We ran optB86b-vdW on r²SCAN geometries on vacancy-mediated Cd diffusion in MoC in P-6m2, No. 187 (on the C sublattice, in a pair with one C vacancy) (remark: not checked against measurements; an upper bound; activation energies built on it missed their lab check) and found that its migration barrier (within the (001) plane) is 2.47 eV, its upper bound on the migration barrier (in all three dimensions) is 4.32 eV and its top of the highest hop in which the guest moves (above the lowest guest-vacancy pair) is 1.59 eV.